First-principles data

Formula & Symmetry & System & Functional & Remark & Result \\
\hline
CdZnTe2 & Pmc21 & +1.5% shear strain between [100] and [001] & OFR2 & - & energy relative to the unstrained cell 0.307 meV/atom; shear stress 0.214 GPa \\
Sc$_2$RuAg$_2$ & I4/mmm & - & PET-OMat-S (machine-learned potential) & without LO-TO splitting & top optical phonon 294 cm⁻¹ \\
W$_3$VSi$_2$C$_6$ & P3m1 & P = 10 GPa & WC & - & density of states within about 0.4 eV of the Fermi level 0.479 states/eV per atom \\
Ta3MoAu2 & Amm2 & - & PBEsol & doubtful: the cell and its end members may not have kept one structure & energy of mixing from Ta2Au and Mo2Au in the Fmmm structure -34.19 meV/atom \\
Zr2Fe2Al & Immm & +3% uniaxial strain along [100] & HSE06 & - & density of states within about 0.2 eV of the Fermi level 0.447 states/eV per atom; energy relative to the unstrained cell 7.068 meV/atom; uniaxial stress, positive in tension 4.959 GPa \\
WAl$_5$ & R32 & - & LDA & - & energy of formation -0.16 eV per atom \\
CdHg$_2$Zn$_2$Te$_5$ & R3m & - & LDA & - & hole mass (harmonic mean over directions) 0.073 m_e \\
Al$_3$AsSb$_2$ & I$\bar{4}$m2 & - & PET-OMat-S+D3(BJ) (machine-learned potential) & - & volume 26.9 Å³ per atom \\
MgCd$_2$HgS$_4$ & Pm & -2.4% strain applied along the [001] axis & DD-RSH-CAM & - & computed band gap 2.67 eV \\
Na$_2$RuZnC$_6$N$_6$ & Fm$\bar{3}$m & - & PBEsol & - & hole mass (harmonic mean over directions) 1.729 m_e \\
ScCu$_2$GaO$_4$ & P$\bar{3}$m1 & - & PBEsol & - & shear modulus (Hill average) 50.18 GPa; Young's modulus (Hill average) 135.8 GPa; elastic constant C11 215.7 GPa; elastic constant C12 80.68 GPa; elastic constant C13 109.0 GPa \\
Co$_3$SiAl$_2$ & P4/mmm & - & PBEsol & - & density of states within about 0.2 eV of the Fermi level 0.490 states/eV per atom; spin polarisation near the Fermi level 24.18 %; shear modulus (Hill average) 106.2 GPa; Young's modulus (Hill average) 271.5 GPa; elastic constant C11 303.9 GPa; elastic constant C12 159.0 GPa \\
CaMg$_2$Pt$_2$ & I4/mmm & - & r²SCAN & - & density 7.774 g/cm³; mean distance to the nearest neighbour 2.746 Å; lattice constant a 4.155 Å; lattice constant c 11.85 Å; mean distance from the Pt site to its 5 nearest neighbours 2.649 Å \\
KIBr$_2$ & R$\bar{3}$m & - & PBEsol & - & mean electronic relative permittivity 4.047; long-wavelength refractive index (mean over directions) 2.012; birefringence (extraordinary less ordinary index) 0.676 \\
LaAuAlSi2 & I4mm & - & rVV10 & - & volume 20.5 Å³ per atom \\
CsKRb2Te2 & P-3m1 & - & PET-OMAD-S+D3(BJ) (machine-learned potential) & - & shear modulus (Hill average) 9.30 GPa; Young's modulus (Hill average) 23.74 GPa; elastic constant C11 37.27 GPa; elastic constant C12 20.67 GPa; elastic constant C13 4.75 GPa; elastic constant C33 30.04 GPa \\
Be5Se2Te3 & I-4m2 & - & PBEsol & - & energy of formation -0.50 eV per atom \\
Au$_2$AlGaS$_4$ & I$\bar{4}$ & - & r²SCAN & - & volume 21.0 Å³ per atom \\
rhombohedral perovskite LaCuO$_3$ & - & +1.2% strain applied along the [11$\bar{2}$0] axis & MACE-MPA-0 (machine-learned potential) & - & lowest optical phonon at the zone centre (negative if imaginary) 56.57 cm⁻¹ \\
silver aluminum selenide & P4$_2$/m & - & HSE06 & - & lowest optical phonon at the zone centre (negative if imaginary) 36.63 cm⁻¹ \\
ScNiAs & F$\bar{4}$3m & under biaxial strain of -0.5% in the (001) plane & r2SCAN0 & - & computed smallest direct gap 2.223 eV \\
L12-ordered Pt$_3$Cu & - & - & LDA & - & density of states within about 0.2 eV of the Fermi level 0.888 states/eV per atom \\
Al$_3$NAs$_2$ & P3m1 & - & SG4 & without LO-TO splitting & top optical phonon 691 cm⁻¹ \\
calcium ferrate(VI) & I$\bar{4}$ & with the lattice vectors of CaRuO$_4$ & r2SCANh & - & computed band gap 2.50 eV \\
EuMn$_2$Sb$_2$ & P$\bar{3}$m1 & - & PET-OMat-S (machine-learned potential) & not the ground state & energy of formation -0.24 eV per atom \\
Co2Fe3 & C2/m & -1.2% biaxial strain in the (001) plane & r²SCAN & - & longest distance from Fe to its first shell of neighbours 2.478 Å; strain normal to the (001) plane 0.749 % \\
Ba$_2$Tl$_2$O$_5$ & Ima2 & +2.4% biaxial strain parallel to (001), zero out-of-plane strain & PBEsol & - & energy relative to the unstrained cell 12.39 meV/atom; mean in-plane stress, positive in tension 4.326 GPa \\
TaNbVW & F$\bar{4}$3m & - & AM05 & - & volume 15.9 Å³ per atom \\
epsilon-dititanium nitride & P4$_2$/mnm & under biaxial strain of -2% in the (110) plane & r²SCAN & without LO-TO splitting & top optical phonon 695 cm⁻¹ \\
Li$_2$YO$_6$I & R$\bar{3}$ & P = 8 GPa & r²SCAN & - & static permittivity 11.8 \\
NaLiSe & P4$_2$/mmc & - & PBEsol & - & energy of formation -1.08 eV per atom \\
Cs2NaLiZn2Se4 & C222 & - & PBEsol & - & volume 26.2 Å³ per atom \\